Computed values

r2SCAN on HSE06 geometries gives C on Si's site next to interstitial O in alpha-quartz SiO2 in P3221 (charge -1, spin 1/2, about C1 symmetry, nucleus: O with 2 Si at 1.58 to 1.71 Å, 2.34 Å from the atom with the most spin) (remark: this charge is never the stable one) a ¹⁷O quadrupole coupling constant of -5.11 MHz and a site spin magnetisation (Voronoi-cell integration) of 0.043 electrons.
r2SCAN on HSE06 geometries predicts that nickel at an interstitial site (Ni_i) in monoclinic HfO2 (charge +1, spin 1/2, about Ci symmetry, nucleus: O with 1 Ni at 1.98 Å and 3 Hf at 2.09 to 2.17 Å, 1.98 Å from the atom with the most spin, mean of 2 alike) has a ¹⁷O quadrupole coupling constant of -2.10 MHz and a site spin magnetisation (Voronoi-cell integration) of 0.040 electrons.
r2SCAN on HSE06 geometries gives N on O's site in alpha-Al2O3 in R-3c (charge 0, spin 1/2, about C2 symmetry, nucleus: O with 4 Al at 1.85 to 1.97 Å, 2.86 Å from the atom with the most spin, mean of 2 alike) a ¹⁷O quadrupole coupling constant of 2.37 MHz and a site spin magnetisation (Voronoi-cell integration) of 0.004 electrons.
r2SCAN on HSE06 geometries gives silicon on the hafnium site (Si_Hf) in zircon-type HfSiO4 (charge -1, spin 1/2, about C1 symmetry, nucleus: O with 1 Si at 1.59 Å and 1 Hf at 2.08 Å, 2.7 Å from the atom with the most spin) a ¹⁷O quadrupole coupling constant of -2.53 MHz and a site spin magnetisation (Voronoi-cell integration) of 0.049 electrons.
r2SCAN on HSE06 geometries predicts that carbon at an interstitial site (C_i) in monoclinic ZrO2 (charge +3, spin 1/2, about C1 symmetry, nucleus: O with 4 Zr at 2.10 to 2.32 Å, 2.48 Å from the atom with the most spin) (remark: this charge is never the stable one) has a ¹⁷O quadrupole coupling constant of -1.24 MHz and a site spin magnetisation (Voronoi-cell integration) of 0.039 electrons.
HSE06 hybrid DFT predicts that a vacancy of O in rutile TiO2 in P42/mnm (charge +1, spin 1/2, about Cs symmetry, nucleus: O with 3 Ti at 1.87 to 1.99 Å, 1.99 Å from the atom with the most spin) (remark: the defect's images may have set the spin's place; its structure isn't quite that of the measured centre; the sign means little, as η is near 1) has a ¹⁷O quadrupole coupling constant of 1.19 MHz and an asymmetry parameter η of 1.
r2SCAN on HSE06 geometries predicts that a complex of gallium-site aluminum and a gallium vacancy defect (Al_Ga–Vac_Ga) in InGaZnO4 in P2/m, no. 10 (Ga and Zn ordered in rows, charge -2, spin 1/2, about Cs symmetry, nucleus: O with 1 Al at 1.91 Å and 3 In at 2.21 to 2.24 Å, 2.61 Å from the atom with the most spin) has a ¹⁷O quadrupole coupling constant of -0.94 MHz and a site spin magnetisation (Voronoi-cell integration) of 0.042 electrons.
r2SCAN on HSE06 geometries predicts that oxygen-site carbon (C_O) in HfZrO4 in Pc, no. 7 (polar orthorhombic phase, Hf and Zr in alternate (001) planes, charge -1, spin 1/2, on the O site with 2 Hf and 2 Zr at a mean 2.19 Å, about C1 symmetry, nucleus: O with 2 Zr at 2.02 to 2.16 Å and 1 Hf at 2.15 Å, 2.84 Å from the atom with the most spin) (remark: this charge is never the stable one) has a ¹⁷O quadrupole coupling constant of 1.36 MHz and a site spin magnetisation (Voronoi-cell integration) of 0.016 electrons.